Simulation summary

Calculations on the (0001) surface plane of CdTi₄N₃ (P6₃/mmc) with DFT (LDA) yield a surface energy of 1.8 J/m2.